Os2B3C (Pmn21) by PBE -> lattice constant a 2.846 Å, lattice constant b 8.336 Å, lattice constant c 4.618 Å, density 12.88 g/cm³, mean distance to the nearest neighbour 1.876 Å, shortest distance from B to its first shell of neighbours 1.677 Å
Hf₃O₈Zr (Pmm2, No. 25) by PBE -> lattice constant a 3.598 Å, lattice constant b 7.193 Å, lattice constant c 5.241 Å, density 9.239 g/cm³, mean distance to the nearest neighbour 2.066 Å, shortest distance from Zr to its first shell of neighbours 2.076 Å
ZrWMo4N6 (P3m1), at 4 GPa by PBEsol -> lattice constant a 2.852 Å, lattice constant c 17.11 Å, density 10.24 g/cm³, mean distance to the nearest neighbour 2.156 Å, shortest distance from Mo to its first shell of neighbours 2.131 Å, longest distance from Mo to its first shell of neighbours 2.192 Å
Cu₃NaRu₂S₆ (C2/m, No. 12) by PBE -> lattice constant a 6.371 Å, lattice constant b 11.02 Å, lattice constant c 7.276 Å, density 4.198 g/cm³, mean distance to the nearest neighbour 2.236 Å, β of the conventional cell 109.6 °